Simulation summary

compound	space group	system	method	remark	result
monoclinic HfO2	P21/c	Si on Hf's site next to interstitial H, charge -1, C1 symmetry, local vibrational mode: the 6th highest of 6, mainly a stretch of O-Si	DFT (r2SCAN)	its lab check passed, but had no case like this; may lie within the host's longitudinal optical band	Δω_harm (²⁸Si→³⁰Si at defect Si) -7.8 cm^-1
silicon	-	substitutional N neighboring a N interstitial (N_Si–Nᵢ), charge 0, C2 symmetry, local vibrational mode: the 4th highest of 4, shared by the defect's N and N	DFT (r2SCAN)	-	harmonic wavenumber shift Δν for double ¹⁵N-for-¹⁴N substitution of the defect's two nitrogen atoms -18.8 cm^-1; ²⁸Si→³⁰Si isotope shift of the harmonic frequency for one Si atom 1.77 Å from the defect's N -2.6 cm^-1
α-quartz silica	P3₂21	Ge dopant on a Si site neighboring a H interstitial (Ge_Si–Hᵢ), charge +1, C1 symmetry, local vibrational mode: the 2nd highest of 2, a bend or wag of H across its bond to O	DFT (r2SCAN)	less sure, as it changed much in a smaller cell; may lie within the host's longitudinal optical band	harmonic isotopic shift on replacing ¹⁶O with ¹⁸O at a site 0.99 Å from the defect's H -5.8 cm^-1
4H-silicon carbide	-	interstitial C neighboring a H interstitial (Cᵢ–Hᵢ), 4H polytype, charge -1, C1 symmetry, local vibrational mode: the 3rd highest of 7 found about its light atoms, an asymmetric C-C-Si stretch	DFT (r2SCAN)	further local modes may be missing	harmonic isotopic shift Δν relative to ¹²C on ¹³C labeling of the defect's C atom -29.1 cm^-1; harmonic isotopic shift Δν relative to ¹²C on ¹³C labeling of a single site 1.46 Å from the C of the defect -19.8 cm^-1
β-Si3N4	P63/m	B on Si's site, charge 0, Cs symmetry, local vibrational mode: the highest of 2, in a phonon gap	DFT (r2SCAN)	its lab check passed, but had no case like this	¹¹B→¹⁰B isotope shift of the harmonic frequency for the defect's B atom 7.8 cm^-1